Computed values

Q: What does PBEsol give for the band of the symmetric C-H stretch of CH3 bonded to N (3 modes per cell) at the reacting site after the step Si-H* + Hf(NEtMe)4 → Si-Hf(NEtMe)3* + HNEtMe on Si(111), with one H on each top Si atom (1.2 nm² cell) (remark: not checked against measurements; the product may have lower forms; rough, from few k-points)?
A: The infrared intensity (per cell, summed over both in-plane directions) is 140 km/mol.

Task: estimate the r2SCAN+rVV10 result for the band of the Hf-N stretch of N bonded to two C and Hf (mixed with the rock of CH3 bonded to C; skeletal bend at N bonded to two C and Hf; the highest in wavenumber of 3 such; one mode per cell) at the reacting site after the step O-H* + Hf(NEtMe)4 → O-Hf(NEtMe)3* + HNEtMe on amorphous SiO2 with 4.1 OH per nm² (1.5 nm² cell) (remark: not checked against measurements; one small patch, and a learned potential made the glass; the product may have lower forms).
Answer: infrared intensity (per cell, field normal to the surface) 3.4 km/mol

Q: What does PBEsol give for the band of the N-H stretch of hydrogen-bonded NH bonded to two Si (one mode per cell) at the reacting site after the step N-H* + SiMe3(NMe2) → N-SiMe2(NMe2)* + CH4 on β-Si₃N₄(0001) functionalized with NH₂ at 6.0/nm² and NH at 6.0/nm² (slab model with a cell area of 1.5 nm²) (remark: not checked against measurements; the product may have lower forms; rough, from few k-points)?
A: The infrared intensity (per cell, summed over both in-plane directions) is 940 km/mol.